Calculated properties

Calculations on Sr₂Cu₃O₄Cl₂ in I4/mmm, no. 139 with r²SCAN yield a modulus of elasticity in shear of 32.5 GPa, a tensile modulus of 83.4 GPa, a lateral contraction ratio ν of 0.28, a density ρ of 4.40 g/cm^3, a bulk modulus of elasticity of 43.4 GPa and an AU of 3.5. With r2SCAN+rVV10, we obtain for Sr2MgRh in R3m a modulus of elasticity in shear of 7.4 GPa, a tensile modulus of 20.0 GPa, a lateral contraction ratio ν of 0.35, a density ρ of 3.64 g/cm^3, a bulk modulus of elasticity of 19.4 GPa and an AU of 1.4. With r²SCAN, we obtain for MgGaO(BO3) in Pnma a modulus of elasticity in shear of 81.8 GPa, a tensile modulus of 210 GPa, a lateral contraction ratio ν of 0.29, a density ρ of 4.27 g/cm^3, a bulk modulus of elasticity of 162 GPa and an AU of 0.77. Calculations on Na(H₃PO₄)(H₂PO₄) in P2₁/c, no. 14 with r²SCAN yield a modulus of elasticity in shear of 11.4 GPa, a tensile modulus of 30.4 GPa, a lateral contraction ratio ν of 0.33, a density ρ of 2.11 g/cm^3, a bulk modulus of elasticity of 29.3 GPa and an AU of 0.63. Calculations on HgUO₄ in Cmmm, no. 65 with r2SCAN+rVV10 yield a modulus of elasticity in shear of 25.4 GPa, a tensile modulus of 69.3 GPa, a lateral contraction ratio ν of 0.37, a density ρ of 9.21 g/cm^3, a bulk modulus of elasticity of 66.5 GPa and an AU of 16. With r²SCAN, we obtain for Mg₂Pt₅B in I4mm, no. 107 a modulus of elasticity in shear of 63.0 GPa, a tensile modulus of 166 GPa, a lateral contraction ratio ν of 0.32, a density ρ of 13.6 g/cm^3, a bulk modulus of elasticity of 143 GPa and an AU of 0.54. Calculations on BaGa₁₂O₁₉ in P6₃mc, no. 186 with r²SCAN yield a modulus of elasticity in shear of 87.1 GPa, a tensile modulus of 226 GPa, a lateral contraction ratio ν of 0.30, a density ρ of 6.31 g/cm^3, a bulk modulus of elasticity of 182 GPa and an AU of 0.21. With r²SCAN, we obtain for Ca₂SnGe₂ in P4/mbm, no. 127 a modulus of elasticity in shear of 28.3 GPa, a tensile modulus of 71.2 GPa, a lateral contraction ratio ν of 0.26, a density ρ of 4.66 g/cm^3, a bulk modulus of elasticity of 49.6 GPa and an AU of 0.64. Calculations on Sc₂Ag in Pnma, no. 62 with r²SCAN yield a modulus of elasticity in shear of 28.6 GPa, a tensile modulus of 76.2 GPa, a lateral contraction ratio ν of 0.33, a density ρ of 5.04 g/cm^3, a bulk modulus of elasticity of 73.9 GPa and an AU of 0.94. With r²SCAN, we obtain for Sr₃Lu₄O₉ in R3, no. 146 a modulus of elasticity in shear of 57.4 GPa, a tensile modulus of 150 GPa, a lateral contraction ratio ν of 0.30, a density ρ of 7.50 g/cm^3, a bulk modulus of elasticity of 127 GPa and an AU of 0.44. With r²SCAN, we obtain for ordered ScMg₀.₅Zn₁.₅ in P-3m1, no. 164 a modulus of elasticity in shear of 41.7 GPa, a tensile modulus of 106 GPa, a lateral contraction ratio ν of 0.27, a density ρ of 4.80 g/cm^3, a bulk modulus of elasticity of 75.4 GPa and an AU of 1.8. Calculations on Y₂AgBiO₆ in R3, no. 146 with r²SCAN yield a modulus of elasticity in shear of 39.4 GPa, a tensile modulus of 104 GPa, a lateral contraction ratio ν of 0.33, a density ρ of 6.63 g/cm^3, a bulk modulus of elasticity of 92.8 GPa and an AU of 0.34. With r²SCAN, we obtain for ordered Ni₃Sn₀.₅Si₀.₅ in P4/mmm, no. 123 a modulus of elasticity in shear of 94.3 GPa, a tensile modulus of 246 GPa, a lateral contraction ratio ν of 0.30, a density ρ of 9.03 g/cm^3, a bulk modulus of elasticity of 208 GPa and an AU of 0.43. Calculations on Ir₂CuGe in Fm-3m, no. 225 with r²SCAN yield a modulus of elasticity in shear of 83.0 GPa, a tensile modulus of 225 GPa, a lateral contraction ratio ν of 0.36, a density ρ of 16.2 g/cm^3, a bulk modulus of elasticity of 263 GPa and an AU of 0.07. With r2SCAN+rVV10, we obtain for Pt₂IrO₆ in C2/m, no. 12 a modulus of elasticity in shear of 55.2 GPa, a tensile modulus of 139 GPa, a lateral contraction ratio ν of 0.26, a density ρ of 10.7 g/cm^3, a bulk modulus of elasticity of 55.3 GPa and an AU of 7.8. As measured, PbZr0.5Ti0.5O3 (alloy) has a shear modulus of 30 GPa (ceramic, sample possibly porous) and a bulk modulus of 76 GPa (ceramic, sample possibly porous). With r²SCAN, we obtain for Pb₂ZrTiO₆ in R3m, no. 160 a modulus of elasticity in shear of 33.1 GPa, a tensile modulus of 91.5 GPa, a lateral contraction ratio ν of 0.38, a density ρ of 7.97 g/cm^3, a bulk modulus of elasticity of 129 GPa and an AU of 8.3. Calculations on Zr2CoPt9 in P4/mmm with r²SCAN yield a modulus of elasticity in shear of 95.9 GPa, a tensile modulus of 254 GPa, a lateral contraction ratio ν of 0.32, a density ρ of 17.6 g/cm^3, a bulk modulus of elasticity of 239 GPa and an AU of 0.40. Calculations on Rh₄AuIn₅ in P4/mmm, no. 123 with r²SCAN yield a modulus of elasticity in shear of 35.4 GPa, a tensile modulus of 98.4 GPa, a lateral contraction ratio ν of 0.39, a density ρ of 11.5 g/cm^3, a bulk modulus of elasticity of 150 GPa and an AU of 1.1. As measured, Y2Al (Pnma) has a density of 4.344 g/cm³ (X-ray density). With r²SCAN, we obtain for Y₂Al in Pnma, no. 62 a modulus of elasticity in shear of 30.7 GPa, a tensile modulus of 78.1 GPa, a lateral contraction ratio ν of 0.27, a density ρ of 4.24 g/cm^3, a bulk modulus of elasticity of 56.3 GPa and an AU of 0.55. With r²SCAN, we obtain for full-Heusler Rh₂MnSn a modulus of elasticity in shear of 69.1 GPa, a tensile modulus of 185 GPa, a lateral contraction ratio ν of 0.34, a density ρ of 10.3 g/cm^3, a bulk modulus of elasticity of 187 GPa and an AU of 1.7. With r²SCAN, we obtain for Ta₂MnRu₃ in P4/mmm, no. 123 a modulus of elasticity in shear of 105 GPa, a tensile modulus of 271 GPa, a lateral contraction ratio ν of 0.29, a density ρ of 13.1 g/cm^3, a bulk modulus of elasticity of 212 GPa and an AU of 0.14. With r²SCAN, we obtain for Sc₂Rh₅ZnB₂ in P4/mbm, no. 127 a modulus of elasticity in shear of 90.3 GPa, a tensile modulus of 236 GPa, a lateral contraction ratio ν of 0.31, a density ρ of 8.78 g/cm^3, a bulk modulus of elasticity of 205 GPa and an AU of 0.10. Calculations on Mg₃HfZr₃ in P6₃/m, no. 176 with r²SCAN yield a modulus of elasticity in shear of 40.4 GPa, a tensile modulus of 102 GPa, a lateral contraction ratio ν of 0.27, a density ρ of 5.54 g/cm^3, a bulk modulus of elasticity of 72.7 GPa and an AU of 0.10. With r²SCAN, we obtain for La₂NiRu₃ in R-3m, no. 166 a modulus of elasticity in shear of 27.6 GPa, a tensile modulus of 77.8 GPa, a lateral contraction ratio ν of 0.41, a density ρ of 9.73 g/cm^3, a bulk modulus of elasticity of 139 GPa and an AU of 1.1.